crystal  symmetry  case  method  remark  result
clean Mo(110)  -  C atom (bonded to H, O and C, and to Mo of the surface) of intact adsorbed benzaldehyde, θ = 0.89 nm⁻²  r2SCAN ΔSCF on r2SCAN+rVV10 geometries  not checked against measurements  core-level C 1s binding-energy shift (relative to C bonded to H, O and C in gaseous benzaldehyde, after adding the adsorbate-free surface's work function) -2.68 eV; initial-state part of the C 1s shift (relative to C bonded to H, O and C in gaseous benzaldehyde, after adding the adsorbate-free surface's work function) 0.73 eV; final-state (screening) part of the C 1s shift (relative to C bonded to H, O and C in gaseous benzaldehyde, after adding the adsorbate-free surface's work function) -3.41 eV
pristine NiSi(010) in the Pnma setting with b as the smallest lattice parameter  -  C atom (bonded to 3 H and Pt; C-Pt 2.11 Å) of intact adsorbed Pt(MeCp)Me3, θ = 0.89 nm⁻²  r2SCAN ΔSCF on r2SCAN+rVV10 geometries  not checked against measurements; the thin slab distorts; the surface is metastable, as it has a lower form; partly dissociated, with a bond stretched by over 18%; at best metastable, as a reacted form is lower; a charge-transfer final state, so the main line may lie higher  core-level C 1s binding-energy shift (relative to C bonded to 3 H and Pt in gaseous Pt(MeCp)Me3, after adding the adsorbate-free surface's work function) -1.45 eV; final-state (screening) part of the C 1s shift (relative to C bonded to 3 H and Pt in gaseous Pt(MeCp)Me3, after adding the adsorbate-free surface's work function) -1.97 eV
(101) surface of α-cristobalite SiO2 with a single-silanol density of 4.9 nm⁻²  -  C atom (in C12H31AlN3; bonded to 3 H and C; 1.6 Å above the adsorbate-free surface's top heavy atom; one of 3 alike) of reacted Al(NEt2)3 (turned into C12H31AlN3 (with H from the slab, on O)), θ = 0.61 nm⁻²  PBEsol ΔSCF on r2SCAN+rVV10 geometries  not checked against measurements; other products may be lower  core-level C 1s binding-energy shift (relative to C bonded to 3 H and C in gaseous Al(NEt2)3) -0.11 eV
clean Ru(0001)  -  C atom (in C14H16Ru; bonded to 2 C and Ru, and to 2 Ru of the surface) of reacted Ru(EtCp)2 (split into C14H16Ru (on Ru) and 2 × H (on Ru)), θ = 0.99 nm⁻²  PBEsol ΔSCF on r2SCAN+rVV10 geometries  not checked against measurements; other products may be lower  core-level C 1s binding-energy shift (relative to C bonded to H, 2 C and Ru in gaseous Ru(EtCp)2, 1.43, 1.43 and 2.18 Å from its heavy neighbours, after adding the adsorbate-free surface's work function) -0.34 eV
(-111)-oriented monoclinic HfO2 after surface hydroxylation (2.3 × 10¹⁴ terminal and 2.3 × 10¹⁴ bridging OH groups/cm²)  -  C atom (in C6H17HfN2; bonded to 3 H and C; one of 2 alike) of the adsorbed product of the step O-Hf(NEtMe)3* → O-HfH(NEtMe)2* + MeN=CHMe (earlier: Hf(NEtMe)4 binds at O-H and loses NEtMe as HNEtMe), θ = 0.76 nm⁻²  PBEsol ΔSCF on r2SCAN+rVV10 geometries  not checked against measurements; the product may have lower forms  core-level C 1s binding-energy shift (relative to C bonded to 3 H and C in gaseous Hf(NEtMe)4) -0.14 eV
amorphous Si3N4 with areal densities of 4.3 × 10¹⁴ NH2/cm² and 4.3 × 10¹⁴ NH/cm²  -  C atom (bonded to 2 H, C and Al; one of 3 alike) of intact adsorbed AlEt3, θ = 0.86 nm⁻²  HSE06 ΔSCF on r2SCAN+rVV10 geometries  not checked against measurements; one small patch, and a learned potential made the glass; the surface is metastable, as it has a lower form  core-level C 1s binding-energy shift (relative to C bonded to 2 H, C and Al in gaseous AlEt3) -2.49 eV
Si(100)-(2×1), with one F on each dimer atom  -  C atom (in C5H13AlO; bonded to 3 H and Al; one of 2 alike) of reacted AlMe2(OiPr) (turned into C5H13AlFO (with F from the slab, on Si)), coverage 0.85 per nm²  r2SCAN ΔSCF on r2SCAN+rVV10 geometries  not checked against measurements; other products may be lower  core-level C 1s binding-energy shift (relative to C bonded to 3 H and Al in gaseous AlMe2(OiPr)) -0.75 eV; initial-state part of the C 1s shift (relative to C bonded to 3 H and Al in gaseous AlMe2(OiPr)) 0.52 eV; final-state (screening) part of the C 1s shift (relative to C bonded to 3 H and Al in gaseous AlMe2(OiPr)) -1.27 eV
bare CoSi2(111) slab whose topmost trilayer is Si–Co–Si  -  C atom (in CH3; bonded to 3 H, and to Si of the surface; one of 2 alike) of reacted AlMe3 (split into CH3Al (on Co and Si) and 2 × CH3 (on Si)), θ = 0.91 nm⁻²  RPBE ΔSCF on r2SCAN+rVV10 geometries  not checked against measurements; other products may be lower  core-level C 1s binding-energy shift (relative to C bonded to 3 H and Al in gaseous AlMe3, after adding the adsorbate-free surface's work function) -0.96 eV
clean Rh(111)  -  C atom (in CH3Ga; bonded to 3 H and Ga) of reacted GaMe3 (split into CH3Ga (on Rh) and 2 × CH3 (on Rh)), θ = 1.01 nm⁻²  RPBE ΔSCF on r2SCAN+rVV10 geometries  not checked against measurements; other products may be lower  core-level C 1s binding-energy shift (relative to C bonded to 3 H and Ga in gaseous GaMe3, after adding the adsorbate-free surface's work function) -0.74 eV
clean (110)-oriented NiAl surface  -  C atom (bonded to N and 2 C; 3.8 Å above the adsorbate-free surface's top heavy atom) of intact adsorbed benzotriazole, θ = 1.08 nm⁻²  PBEsol ΔSCF on r2SCAN+rVV10 geometries  not checked against measurements  core-level C 1s binding-energy shift (relative to C bonded to N and 2 C in gaseous benzotriazole, 1.36, 1.39 and 1.41 Å from its heavy neighbours, after adding the adsorbate-free surface's work function) -0.65 eV
amorphous Al2O3 with 7.2 OH per nm²  -  C atom (bonded to 2 H, N and C; one of 2 alike) of intact adsorbed SiH3(NEt2), coverage 0.90 per nm²  HSE06 ΔSCF on r2SCAN+rVV10 geometries  not checked against measurements; one small patch, and a learned potential made the glass; the surface is metastable, as it has a lower form  core-level C 1s binding-energy shift (relative to C bonded to 2 H, N and C in gaseous SiH3(NEt2)) -0.17 eV
ZrHfO4  Pc, monoclinic  C_O-Mg_Hf pair, polar orthorhombic phase, Hf and Zr in alternate (001) planes, charge +2, on the O site with 2 Hf at 2.04 to 2.13 Å and 1 Zr at 2.17 Å, atom: C with 2 O at 1.30 to 1.33 Å, 1 Hf at 2.34 Å and 1 Mg at 2.34 Å, part of the defect  r2SCAN ΔSCF  such values missed their lab check  core-level C 1s binding-energy shift (relative to C on O's site at charge -2) 8.42 eV; initial-state part of the C 1s shift (relative to C on O's site at charge -2) 7.26 eV; final-state (screening) part of the C 1s shift (relative to C on O's site at charge -2) 1.16 eV
TiN(111), with a full layer of O in the places of the next N, and H on one O in three  -  C atom (in C6H19N2Si, which has no bond to the surface; bonded to 3 H and N; C-N 1.46 Å) of reacted SiMe2(NMe2)2 (turned into C6H19N2Si (with H from the slab, with no bond to the surface)), coverage 1.08 per nm²  PBEsol ΔSCF on r2SCAN+rVV10 geometries  not checked against measurements; an idealized termination; other products may be lower; the hole is probably overscreened in this small cell; a charge-transfer final state, so the main line may lie higher  core-level C 1s binding-energy shift (relative to C bonded to 3 H and N in gaseous SiMe2(NMe2)2, after adding the adsorbate-free surface's work function) -0.41 eV
clean Ir(111)  -  C atom (in C14H17Ru; bonded to H and C, and to 2 Ir of the surface) of reacted Ru(EtCp)2 (split into C14H17Ru (on Ir) and H (on Ir)), θ = 0.98 nm⁻²  PBEsol ΔSCF on r2SCAN+rVV10 geometries  not checked against measurements; other products may be lower  core-level C 1s binding-energy shift (relative to C bonded to H, 2 C and Ru in gaseous Ru(EtCp)2, 1.43, 1.43 and 2.18 Å from its heavy neighbours, after adding the adsorbate-free surface's work function) -0.39 eV
clean (110)-oriented RuAl surface  -  C atom (bonded to 3 H and O) of intact adsorbed SiMe3(OMe), θ = 1.00 nm⁻²  r2SCAN ΔSCF on r2SCAN+rVV10 geometries  not checked against measurements; at best metastable, as a reacted form is lower  core-level C 1s binding-energy shift (relative to C bonded to 3 H and O in gaseous SiMe3(OMe), after adding the adsorbate-free surface's work function) -1.03 eV; initial-state part of the C 1s shift (relative to C bonded to 3 H and O in gaseous SiMe3(OMe), after adding the adsorbate-free surface's work function) 1.50 eV; final-state (screening) part of the C 1s shift (relative to C bonded to 3 H and O in gaseous SiMe3(OMe), after adding the adsorbate-free surface's work function) -2.53 eV
bare Ge(100) p(2×2) surface with tilted dimers  -  C atom (bonded to 3 H and C) of intact adsorbed acetic acid, θ = 0.78 nm⁻²  r2SCAN ΔSCF on r2SCAN+rVV10 geometries  not checked against measurements; less sure, as electrons probably drifted into a level that the hole pulls down  core-level C 1s binding-energy shift (relative to C bonded to 3 H and C in gaseous AcOH) -0.43 eV; final-state (screening) part of the C 1s shift (relative to C bonded to 3 H and C in gaseous AcOH) -1.62 eV